Simulation summary

compound, case, functional, remark, result, measured
nowackiite (Cu₆Zn₃As₄S₁₂), Al at the Zn position, r2SCAN with HSE06 band edges, further charges may be stable, transition level above valence band (+1/-1) 0.92 eV; transition level below conduction band (+1/-1) 0.72 eV, -
(101̄4)-oriented 15R-zinc sulphide surface, "Zn-terminated, with S beneath, from the bulk band edges", HSE06, -, ionization potential 6.62 eV, ZnS (phase not stated): ionisation energy = 7.5 eV